Calculated properties

[Meep, on r²SCAN] Co₄MnTi₃ (#229): photomask dense-line image contrast = 92.3 %, mask-induced best-focus difference between two pitches = 15.9 nm
[DFT-r2SCAN] GaAlO3 (Pna21): V/N = 9.6 Å3/atom